Computed values

According to DFT (PBEsol), TiVC (space group R3m) has a formation energy per atom of -0.58 eV per atom. According to PET-OMAD-S+D3(BJ) (machine-learned potential), I6 Li2 Pd1 (space group P-31m, #162) has a formation energy per atom of -0.94 eV per atom. According to optB86b-vdW, Au1 Ca3 Ge1 In3 Si1 (space group P-6, #174) (remark: doubtful: it includes the strain energy of another functional's geometry) has a formation energy per atom of -0.58 eV per atom. At the DFT (PBEsol) level, Pt4 Ta1 V3 (space group Fmm2, #42) shows a formation energy per atom of -0.59 eV per atom. At the DFT (PBEsol) level, Be2 Cu1 Ga1 S4 (space group I-42m, #121) shows a formation energy per atom of -0.83 eV per atom. At the revTPSS level, Hf2 Se6 Ta1 (space group R-3, #148) (remark: doubtful: it includes the strain energy of another functional's geometry) shows a formation energy per atom of -1.16 eV per atom. According to r2SCAN meta-GGA, Ag2 S3 Se1 (space group Cc, #9) has a formation energy per atom of -0.02 eV per atom. According to optB88-vdW, RuRh3 (space group Pm-3m) (remark: doubtful: it includes the strain energy of another functional's geometry) has a formation energy per atom of 0.05 eV per atom. According to PET-OMAD-S (machine-learned potential), Ge1 Si1 Sn3 (space group Imma, #74) has a formation energy per atom of 0.09 eV per atom. At the rVV10 level, Al2 Ru3 Ta1 (space group P4/mmm, #123) (remark: doubtful: it includes the strain energy of another functional's geometry) shows a formation energy per atom of -0.63 eV per atom. At the MS-B86bl level, Ag1 Pd1 Sc1 (space group Cmcm, #63) (remark: doubtful: it includes the strain energy of another functional's geometry) shows a formation energy per atom of -0.64 eV per atom. According to OFR2, Ag1 Al2 Mn1 (space group P4/mmm, #123) (remark: doubtful: it includes the strain energy of another functional's geometry) has a formation energy per atom of -0.19 eV per atom.